Simulation summary

| Crystal | Case | Theory | Remark | Result |
|---|---|---|---|---|
| amorphous Si2N2O with 1.7 NH2, 3.4 OH and 3.4 NH per nm² | etch step (*NH)2(*O)Si(OH) + HCl(g) → (*NH)2SiCl(OH) + *OH (HCl breaking the Si-O back bond), at the Si that starts bonded to O at 1.62, O at 1.66, N at 1.70 and N at 1.73 Å, whose 1.66 Å bond breaks, 1.18 nm² cell | HSE06-D3(BJ)//r2SCAN+rVV10 | one patch of a glass that a learned potential made; one site of one small amorphous model; the saddle covers only a later part of the step; the surface is metastable, as it has a lower form | computed thin-slab energy gap at the reaction saddle point, taking surface states into account 5.16 eV |
| pristine GaP(110) | reaction In(CH3)3(g) → In(CH3)2* + CH3* (dissociative adsorption; In(CH3)2 goes to the P atom and CH3 to the Ga atom) at two bonded surface atoms (bare Ga and bare P), 1.25 nm² supercell | HSE06-D3(BJ)//r2SCAN+rVV10 | its k-points omit Γ, so the gap may be too wide | computed energy gap of the unreacted thin slab including surface states 2.34 eV; E_HOMO (slab, vs. vacuum, before reaction) -6.03 eV; slab ε_LUMO referenced to the vacuum level (before reaction) -3.69 eV; computed post-reaction bandgap of the thin slab with surface states included and the products still adsorbed 2.33 eV |
| SiO2 (amorphous, F coverage 4.1 nm⁻²) | etch step (*O)2SiF2 + CF2(g) → (*O)SiF2-CF2-*O (CF2 inserting into the Si-O back bond; once the site has reacted with 1 HF), starting coordination of one Si at the site: 2 F at 1.56, 1.57 Å + 2 O at 1.60, 1.60 Å, scissile bond 1.60 Å, A_cell = 1.45 nm² | HSE06-D3(BJ)//r2SCAN+rVV10 | one edge is a state of the slab's back; one patch of a glass that a learned potential made; one site of one small amorphous model; the surface is metastable, as it has a lower form | computed E_gap (thin slab, incl. surface states, before reaction) 7.67 eV; HOMO level of the slab before the etch step (E_vac = 0) -9.83 eV; position of the slab's lowest empty level prior to reaction, with the vacuum level set to zero -2.16 eV; computed thin-slab energy gap at the reaction saddle point, taking surface states into account 7.13 eV; computed bandgap of the thin slab with surface states in the adsorbed-product configuration 7.73 eV |
| In2O3(111) (bixbyite, hydroxylated, 3.4 bridging OH per nm²) | reaction O-H* + SiH2Cl2 → O-SiH2Cl* + HCl (first ligand exchange), 1.78 nm² supercell | HSE06-D3(BJ)//r2SCAN+rVV10 | the saddle covers only part of the step | computed E_LUMO − E_HOMO of the thin slab in the TS configuration (surface states counted) 2.57 eV |
| Ge(111) with a monolayer of H (one on each outermost Ge atom) | etch step Cl2(g) → Cl (on a further Ge) + Cl (on a further Ge), with the surface's Ge-Ge and Ge-Ge parted, and Ge-H formed (the first reaction of Cl2 near the Ge-Ge back bond of (*Ge)GeCl3; once the site has reacted with 2 HCl), 1.25 nm² surface cell | HSE06-D3(BJ)//r2SCAN+rVV10 | its electronic state is in doubt; its k-points omit Γ, so the gap may be too wide | computed thin-slab energy gap at the reaction saddle point, taking surface states into account 0.17 eV |
| otherwise Cl-covered Si(001)-2×1 | reaction F* + H* → HF(g) (recombinative desorption) at the two atoms of one dimer (Ge-F and Ge-H), 2.36 nm² cell | HSE06-D3(BJ)//r2SCAN+rVV10 | its k-points omit Γ, so the gap may be too wide | computed energy gap of the unreacted thin slab including surface states 2.30 eV; E_HOMO (slab, vs. vacuum, before reaction) -6.71 eV; slab ε_LUMO referenced to the vacuum level (before reaction) -4.42 eV; computed E_LUMO − E_HOMO of the thin slab in the TS configuration (surface states counted) 2.27 eV; computed gap between the highest occupied and lowest unoccupied levels of the reacted thin slab (surface states included, any gaseous product removed) 1.65 eV; highest occupied level of the slab relative to the vacuum level after the reaction and removal of any gaseous product -6.52 eV |
| H-saturated Si(100)-2×1 (two H per dimer, one on each Si) | reaction Si-H* + Ti(C5Me5)(OMe)3 → Si-Ti(C5Me5)(OMe)2* + MeOH (ligand exchange on a hydrogen-ended surface), 1.18 nm² supercell | HSE06-D3(BJ)//r2SCAN+rVV10 | its k-points omit Γ, so the gap may be too wide | computed energy gap of the unreacted thin slab including surface states 2.12 eV; E_HOMO (slab, vs. vacuum, before reaction) -5.50 eV; slab ε_LUMO referenced to the vacuum level (before reaction) -3.38 eV; computed gap between the highest occupied and lowest unoccupied levels of the reacted thin slab (surface states included, any gaseous product removed) 2.11 eV; highest occupied level of the slab relative to the vacuum level after the reaction and removal of any gaseous product -4.25 eV; vacuum-aligned lowest empty level of the slab after reaction and purge of any gaseous product -2.14 eV |
| (0001) face of beta-Si3N4 bearing 6.0 chlorine atoms and 6.0 NH groups per square nanometer | etch step (*N)2SiCl2 + HCl(g) → (*N)SiCl3 + *NH (HCl breaking the Si-N back bond; once the site has reacted with 1 HCl; the site also has a dative bond to *NH2), 1.50 nm² surface cell | HSE06-D3(BJ)//r2SCAN+rVV10 | one edge is a state of the slab's back; other bonds change too; the saddle covers only a later part of the step | computed thin-slab energy gap at the reaction saddle point, taking surface states into account 4.93 eV |
| hydroxylated α-phase Al2O3(0001) at 15.3 bridging OH per nm² | reaction O-H* + O-Zn(OH)* → (O)2Zn* + H2O (condensation; following O-H* + ZnMe2 → O-ZnMe* + CH4 and then O-ZnMe* + H2O → O-Zn(OH)* + CH4; the grafted Zn is bonded to one O and two OH of the surface), 1.37 nm² supercell | HSE06-D3(BJ)//r2SCAN+rVV10 | - | computed energy gap of the unreacted thin slab including surface states 5.82 eV; E_HOMO (slab, vs. vacuum, before reaction) -6.95 eV; slab ε_LUMO referenced to the vacuum level (before reaction) -1.13 eV; computed E_LUMO − E_HOMO of the thin slab in the TS configuration (surface states counted) 4.97 eV; computed gap between the highest occupied and lowest unoccupied levels of the reacted thin slab (surface states included, any gaseous product removed) 3.54 eV; highest occupied level of the slab relative to the vacuum level after the reaction and removal of any gaseous product -6.29 eV |
| (11-20)-oriented 4H-SiC with its surface capped by H atoms | reaction SiH4(g) + H* → SiH3* + H2(g) (exchange with a surface group; the molecule's Si atom gives one of its own H atoms to the leaving group, and takes the surface's) at a surface Si atom, 1.07 nm² supercell | HSE06-D3(BJ)//r2SCAN+rVV10 | its k-points omit Γ, so the gap may be too wide | computed energy gap of the unreacted thin slab including surface states 4.53 eV; E_HOMO (slab, vs. vacuum, before reaction) -5.99 eV; slab ε_LUMO referenced to the vacuum level (before reaction) -1.46 eV; computed gap between the highest occupied and lowest unoccupied levels of the reacted thin slab (surface states included, any gaseous product removed) 4.52 eV; highest occupied level of the slab relative to the vacuum level after the reaction and removal of any gaseous product -6.12 eV; vacuum-aligned lowest empty level of the slab after reaction and purge of any gaseous product -1.60 eV |
| bare GaN(10-10) | etch step *NH2 + *NH → *N + NH3(g) (NH3 forming from NH2 and a neighbouring NH; once the site has reacted with 3 HBr), 0.99 nm² cell | HSE06-D3(BJ)//r2SCAN+rVV10 | - | computed thin-slab energy gap at the reaction saddle point, taking surface states into account 2.78 eV; computed post-step slab gap (thin slab, incl. surface states, free of gaseous products) 2.60 eV; highest occupied energy level of the slab relative to vacuum after the reaction step and removal of any gaseous product -7.38 eV; lowest unoccupied eigenvalue of the reacted slab, referenced to the vacuum level, with no gas-phase products present -4.78 eV |
| amorphous InGaZnO4 with 6.9 OH per nm² | reaction O-H* + GaEt3 → O-GaEt2* + C2H6 (first ligand exchange), 1.16 nm² cell | HSE06-D3(BJ)//r2SCAN+rVV10 | one patch of a glass that a learned potential made | computed energy gap of the unreacted thin slab including surface states 3.00 eV; E_HOMO (slab, vs. vacuum, before reaction) -6.69 eV; slab ε_LUMO referenced to the vacuum level (before reaction) -3.68 eV; computed E_LUMO − E_HOMO of the thin slab in the TS configuration (surface states counted) 2.85 eV; computed gap between the highest occupied and lowest unoccupied levels of the reacted thin slab (surface states included, any gaseous product removed) 2.63 eV; highest occupied level of the slab relative to the vacuum level after the reaction and removal of any gaseous product -6.44 eV |